DFT results

At the PBEsol (partly with r²SCAN force constants) + T-matrix and Boltzmann transport level, Ga on C's site in 4H-SiC (P63mc) (4H polytype, hexagonal (h) C site, charge +2, 3 unpaired electrons, no free-carrier scattering, 1e20 defects/cm³) (remark: the same calculation in r2SCAN missed its lab check on dopants that give free carriers; leaves out scattering by the defect's spin or reorientation; from a small supercell, whose images affect the defect strongly) shows a mean rate of pure mass-difference scattering of phonons by defects at 2 THz of 0.40 ns⁻¹, a mean rate of pure mass-difference scattering of phonons by defects at 3 THz of 2.6 ns⁻¹, a mean rate of pure mass-difference scattering of phonons by defects at 4 THz of 12 ns⁻¹, a mean rate of pure mass-difference scattering of phonons by defects at 6 THz of 190 ns⁻¹, a mean rate of pure mass-difference scattering of phonons by defects at 8 THz of 90 ns⁻¹ and a mean rate of pure mass-difference scattering of phonons by defects at 12 THz of 63 ns⁻¹.
At the r²SCAN + T-matrix and Boltzmann transport level, iron substituting for gallium in indium gallium zinc oxide (#160) (ordered approximant, q = +1 defect with 4 unpaired e⁻, 1E20 defects/cc, free-carrier scattering not included) (remark: this method missed its lab check on dopants that give free carriers; leaves out scattering by the defect's spin or reorientation; the change in the bonds probably reaches beyond the atoms calculated; the real, disordered material conducts heat much less well) shows a mean rate of pure mass-difference scattering of phonons by defects at 0.5 THz of 0.00022 ns⁻¹, a mean rate of pure mass-difference scattering of phonons by defects at 1 THz of 0.0035 ns⁻¹, a mean rate of pure mass-difference scattering of phonons by defects at 1.5 THz of 0.018 ns⁻¹, a mean rate of pure mass-difference scattering of phonons by defects at 2 THz of 0.055 ns⁻¹, a mean rate of pure mass-difference scattering of phonons by defects at 3 THz of 0.11 ns⁻¹ and a mean rate of pure mass-difference scattering of phonons by defects at 4 THz of 0.56 ns⁻¹.
According to r²SCAN + T-matrix and Boltzmann transport, Er on Al's site in α-Al2O3 (R-3c) (neutral, 1e20 defects/cm³) (remark: this method missed its lab check) has a mean rate of pure mass-difference scattering of phonons by defects at 2 THz of 3.1 ns⁻¹, a mean rate of pure mass-difference scattering of phonons by defects at 3 THz of 41 ns⁻¹, a mean rate of pure mass-difference scattering of phonons by defects at 4 THz of 490 ns⁻¹, a mean rate of pure mass-difference scattering of phonons by defects at 6 THz of 96 ns⁻¹, a mean rate of pure mass-difference scattering of phonons by defects at 8 THz of 72 ns⁻¹ and a mean rate of pure mass-difference scattering of phonons by defects at 12 THz of 43 ns⁻¹.
At the r²SCAN + T-matrix and Boltzmann transport level, hydrogen substituting for nitrogen in wurtzite aluminum nitride ([defect] = 1×10²⁰ cm⁻³, q = +2, ignoring scattering from mobile carriers) (remark: this method missed its lab check on dopants that give free carriers) shows a mean rate of pure mass-difference scattering of phonons by defects at 2 THz of 0.024 ns⁻¹, a mean rate of pure mass-difference scattering of phonons by defects at 3 THz of 0.12 ns⁻¹, a mean rate of pure mass-difference scattering of phonons by defects at 4 THz of 0.35 ns⁻¹, a mean rate of pure mass-difference scattering of phonons by defects at 6 THz of 1.6 ns⁻¹, a mean rate of pure mass-difference scattering of phonons by defects at 8 THz of 7.4 ns⁻¹ and a mean rate of pure mass-difference scattering of phonons by defects at 12 THz of 6.0 ns⁻¹.
At the r²SCAN + T-matrix and Boltzmann transport level, substitutional vanadium in cubic diamond (carbon) (neutral charge state, 1 unpaired electron, defect concentration 1 × 10²⁰ cm⁻³) (remark: this method missed its lab check; leaves out scattering by the defect's spin or reorientation; rough, as its electronic state depends on the k-points) shows a mean rate of pure mass-difference scattering of phonons by defects at 4 THz of 0.55 ns⁻¹, a mean rate of pure mass-difference scattering of phonons by defects at 6 THz of 3.9 ns⁻¹, a mean rate of pure mass-difference scattering of phonons by defects at 8 THz of 22 ns⁻¹, a mean rate of pure mass-difference scattering of phonons by defects at 12 THz of 350 ns⁻¹, a mean rate of pure mass-difference scattering of phonons by defects at 16 THz of 99 ns⁻¹ and a mean rate of pure mass-difference scattering of phonons by defects at 24 THz of 73 ns⁻¹.
According to r²SCAN + T-matrix and Boltzmann transport, niobium substituting for gallium in beta-gallium(III) oxide (octahedral Ga position, defect charge +2, N<sub>defect</sub> = 1 x 10^20 cm^-3, carrier scattering of phonons omitted) (remark: this method missed its lab check on dopants that give free carriers; the longest shear waves are probably too slow) has a mean rate of pure mass-difference scattering of phonons by defects at 1 THz of 0.0092 ns⁻¹.
At the r²SCAN + T-matrix and Boltzmann transport level, hydrogen substituting for oxygen in bixbyite indium(III) oxide ([defect] = 1×10²⁰ cm⁻³, q = +1, ignoring scattering from mobile carriers) (remark: this method missed its lab check on dopants that give free carriers; rough, as an atom is too loosely held to be harmonic) shows a mean rate of pure mass-difference scattering of phonons by defects at 0.5 THz of 0.00026 ns⁻¹, a mean rate of pure mass-difference scattering of phonons by defects at 1 THz of 0.0039 ns⁻¹, a mean rate of pure mass-difference scattering of phonons by defects at 1.5 THz of 0.018 ns⁻¹, a mean rate of pure mass-difference scattering of phonons by defects at 2 THz of 0.055 ns⁻¹, a mean rate of pure mass-difference scattering of phonons by defects at 3 THz of 0.19 ns⁻¹ and a mean rate of pure mass-difference scattering of phonons by defects at 4 THz of 0.22 ns⁻¹.
According to HSE06 (partly with r²SCAN force constants) + T-matrix and Boltzmann transport, Sn on Ga's site in zinc-blende GaAs (F-43m) (charge +1, no free-carrier scattering, 1e20 defects/cm³) (remark: the same calculation in r2SCAN missed its lab check on dopants that give free carriers) has a mean rate of pure mass-difference scattering of phonons by defects at 0.5 THz of 0.0054 ns⁻¹, a mean rate of pure mass-difference scattering of phonons by defects at 1 THz of 0.12 ns⁻¹, a mean rate of pure mass-difference scattering of phonons by defects at 1.5 THz of 1.2 ns⁻¹, a mean rate of pure mass-difference scattering of phonons by defects at 2 THz of 13 ns⁻¹, a mean rate of pure mass-difference scattering of phonons by defects at 3 THz of 10 ns⁻¹ and a mean rate of pure mass-difference scattering of phonons by defects at 4 THz of 2.1 ns⁻¹.